{"formula": "Cs3B12H12Br", "sg": "R-3m, rhombohedral", "case": "at a temperature of 300 K", "xc": "r²SCAN", "median mean free path of heat-carrying phonons [nm]": 12, "median phonon group velocity (heat-carrying modes) [km/s]": 1.4, "thermal-conductivity-weighted median phonon lifetime [ps]": 8.5}